Simulation summary

According to DFT-PBEsol, the (100) surface of K2HgO2 in I4/mmm (3.9 Å film) has a surface energy of 0.27 J/m².

According to PET-MAD-S 1.6 (machine-learned potential), a (110) slab of TiTaRe<sub>2</sub> intermetallic in No. 225 (8.9 Å thick layer) has a surface energy of 3.31 J/m².

At the DFT-PBE level, a (11-20) slab of MoCoNiSi<sub>3</sub> (molybdenum cobalt nickel silicide) in No. 160 (3.8 Å thick layer) (remark: doubtful: it includes the strain energy of another functional's geometry) shows a surface energy of 1.65 J/m².

According to DFT-PBEsol, a (110) slab of cubic scandium mononitride (11.1 Å thick layer) has a surface energy of 2.96 J/m².